Calculated properties

1. Fe2Co4InSi in R-3m: LDA (remark: doubtful) density of states within about 0.2 eV of the Fermi level 0.458 states/eV per atom, spin polarisation near the Fermi level -15.86 %
2. Na$_2$TaNbO$_6$ in P4/mmm, uniaxial strain ∥ [110]: +2.4%: PET-OMat-S (machine-learned potential) volume 13 Å³/atom